First-principles data

Crystal & System & Method & Remark & Segregation energy, E_seg, with respect to the most stable bulk site in Cu (negative for attraction) [eV] \\
\hline
interfacial diffusion of H at the Cu(111)/Ti(0001) coincidence interface & matched at 4:3 surface cells, rotated by 30°, Ti strained by -0.6% and -0.6% & RPBE & the same calculation in r2SCAN missed its lab check; an idealized interface; the defect probably lies lower away from the interface & -0.72 \\